Calculated properties

Crystal & Case & Functional & Remark & Result \\
\hline
CH$_2$CHCH_ads → CHCHCH_ads + H_ads on silicon-terminated CoSi$_2$(111) & - & r2SCAN+rVV10//rev-vdW-DF2 & not checked against measurements & ΔE of reaction with adsorbates at infinite separation 0.05 eV \\
gas-phase ion-pair formation e⁻ + GeH3Me → GeH3⁺ + CH3⁻ + e⁻ & - & CCSD(T)//ωB97X-D3(BJ) & not checked against measurements & 0 K thermochemical threshold energy 11.24 eV \\
a shorted capacitor of wurtzite AlN (0001) between Al(110) electrodes & 8 cation planes thick, fcc Al strained to fit the film, abrupt single-domain model & LDA on r2SCAN+rVV10 geometries & not checked against measurements & out-of-plane electric field E$_{film}$ (negative if opposed to the polarization P) 0.2 MV/cm \\
Ru(0001) (clean surface) & reaction Ru(tmm)(CO)3 → Ru(tmm)(CO)2* + CO* (Ru(tmm)(CO)3 = tricarbonyl(trimethylenemethane)ruthenium) at a full inhibitor layer of isopropanol (bound by iPrOH → C3H7O* + ½ H2; 3.8 per nm²), 1.57 nm² cell & optB88-vdW//r2SCAN+rVV10 & not checked against measurements; the inhibitors move aside, over an unknown barrier & ΔE, separated reactants → adsorbed products -1.33 eV \\